Q: What does r2SCAN on HSE06 geometries give for antisite B on the N sublattice in boron nitride (BN) in F-43m (charge +1, spin 1/2, about Cs symmetry, nucleus: B with 3 B at 1.60 to 1.73 Å, part of the defect and with the most spin) (remark: the ground state is unsure; in a test radical the isotropic part was over 25% off the all-electron value)?
A: The ¹¹B Fermi contact term A_iso is 36.9 MHz and the ¹¹B anisotropic hyperfine constant b (A∥ = a + 2b) is 36.9 MHz.

Task: estimate the PBEsol on HSE06 geometries result for a Ga-for-Si substitution adjacent to a B-for-Si substitution in 4H-carborundum in P6_3mc (4H polytype, charge -1, spin 1/2, on the hexagonal site of Si and the hexagonal site of Si, about C1 symmetry, nucleus: B with 4 C at 1.67 to 1.82 Å, part of the defect, 1.67 Å from the atom with the most spin).
Answer: ¹¹B Fermi contact term A_iso -9.68 MHz, ¹¹B anisotropic hyperfine constant b (A∥ = a + 2b) 1.54 MHz, ¹¹B nuclear quadrupole coupling eQV_zz/h 0.71 MHz and N↑ − N↓ in the atom's Voronoi cell 0.011 electrons